Computed values

Task: estimate the result of a mean-field microkinetic model on optB88-vdW//rev-vdW-DF2 (worse than guessing on published processes) for thermal ALD of MoSi2 on Si-terminated hexagonal MoSi2(10-11) from MoF6, then SiCl4, then H2 (doses: 10 Pa for 2 s then 100 Pa for 10 s then 100 Pa for 10 s, with 5 s purges) (remark: this model missed its lab check; saturation is unsure, as dense layers rebuild the surface; no growth of MoSi2; that may be false, as this functional puts deposition too far uphill; not yet steady).
Answer: net Mo atom uptake per ALD cycle at 200 °C 0.00 atoms/nm² and net Si atom uptake per ALD cycle at 200 °C 0.00 atoms/nm²

Task: estimate the DFT (r2SCAN) result for a Zn atom (bonded to 4 O; 2.63 Å from the defect) at an O vacancy holding two H (charge +2; as one H on metal and a hydroxyl; the missing O was bonded to 3 Ga and 1 Zn; nearest metals Ga at 1.8 Å, Ga at 2.0 Å, Ga at 2.4 Å, Zn at 2.7 Å and Ga at 3.5 Å) in amorphous oxide with a metal composition of In:Ga:Zn = 1:4:1 (remark: not checked against measurements; a learned potential made the glass; without the cell's charged background, about 0.2 eV higher per unit of positive charge; with the core hole its sign may differ).
Answer: ΔEB(Zn 1s, initial state) with respect to the pristine-film Zn average 0.20 eV and Zn 1s binding energy shift in the initial-state approximation, relative to the same atom without the defect -0.05 eV

Task: estimate the detailed balance with unit sticking on rev-vdW-DF2 result for C2H4(ads) on HfN(100) with Hf/N termination (remark: this method missed its lab check on binding energies).
Answer: log10 k_des(200 °C) in s⁻¹ 5.9, log10 k_des(300 °C) in s⁻¹ 7.7 and log10 k_des(400 °C) in s⁻¹ 8.9

Task: estimate the r2SCAN on HSE06 geometries result for Hf on Ge's site in α-quartz GeO2 in P3121 (charge +1, spin 1/2, about C1 symmetry, nucleus: Ge with 4 O at 1.71 to 1.85 Å, 1.85 Å from the atom with the most spin) (remark: the isotropic part lacks core polarization).
Answer: isotropic ⁷³Ge hyperfine constant 10.7 MHz and ⁷³Ge dipolar hyperfine constant T (A∥ = a_iso + 2T) 0.36 MHz

Q: What does hybrid DFT (HSE06) give for a rhodium atom occupying a gallium lattice site (Rh_Ga) in As1 Ga1 (in its lowest form at each charge)?
A: The formation energy change ΔE_form at the VBM for defect charge +1 and a -1.5% hydrostatic change in cell volume is -21 meV, the formation energy change ΔE_form at the VBM for defect charge +1 and a +1.5% hydrostatic change in cell volume is 20 meV, the E_f(ε) − E_f(0) for charge state q = +1 with EF at the VBM, biaxial strain ε = -2% in the (001) plane, most favorable orientation is -79 meV, the E_f(ε) − E_f(0) for charge state q = +1 with EF at the VBM, biaxial strain ε = +2% in the (001) plane, most favorable orientation is 96 meV, the strain-induced shift in formation energy for the lowest-energy defect orientation, uniaxial stress along [110], -1% strain, q = +1, EF = E_VBM is 31 meV and the strain-induced shift in formation energy for the lowest-energy defect orientation, uniaxial stress along [110], +1% strain, q = +1, EF = E_VBM is -10 meV.

Q: What does optB88-vdW//rev-vdW-DF2 give for SiHCl3 adsorbed on Si-terminated TaSi2(10-12) precovered with 7.9 CH3 per nm² (1.53 nm² cell) (remark: the same calculation in rev-vdW-DF2 missed its lab check on clean surfaces; the surface itself rearranges; the layer has a lower arrangement that the search missed)?
A: The adsorbate binding energy (negative = attractive) is -0.49 eV.

Task: estimate the RPBE + harmonic transition-state theory on rescaled rev-vdW-DF2 geometries and vibrations result for inward diffusion of H at the ferromagnetic Ni(111) surface (the most weakly bound atom of an adsorbed layer of 10.5 H atoms/nm² (5 per cell), with the others left on the surface, from its most stable site on the surface to that up to 2.15 Å deep, no tunneling) (remark: not checked against measurements).
Answer: rate constant at 200 °C expressed as log₁₀(k/s⁻¹) 4.6, rate constant at 300 °C expressed as log₁₀(k/s⁻¹) 6.1 and rate constant at 400 °C expressed as log₁₀(k/s⁻¹) 7.2

Task: estimate the PBEsol (partly with r2SCAN force constants) + T-matrix and Boltzmann transport result for an interstitial magnesium atom (Mg_i) in cubic diamond (C) (charge -2, no free-carrier scattering, 1e20 defects/cm³) (remark: the same calculation in r2SCAN missed its lab check on dopants that give free carriers; from a small supercell, whose images affect the defect strongly).
Answer: lattice thermal conductivity (LTC) at T = 200 K 891 W/m·K, lattice thermal conductivity (LTC) at T = 400 K 358 W/m·K and lattice thermal conductivity (LTC) at T = 600 K 301 W/m·K